DFT results

crystal  symmetry  case  functional  remark  result
trirutile-type MgBi2O6  -  -1% biaxial strain parallel to (001)  PET-OMat-S (machine-learned potential)  -  minimum optical phonon frequency ω_min at the Γ point (imaginary modes negative) -106.9 cm-1
InAl2NSb2  Cm  -  revTPSS  -  DOS near E_F (about ±0.2 eV) 0.266 states/eV per atom
CdCl3  C2  -  DFT (PBEsol)  without LO-TO splitting  top zone-centre optical mode 288 cm-1
lead zirconium titanium oxide Pb2ZrTiO6  Cm  under biaxial strain of -4.5% in the (010) plane, other dimensions fixed  HISS  -  minimum optical phonon frequency ω_min at the Γ point (imaginary modes negative) 30.99 cm-1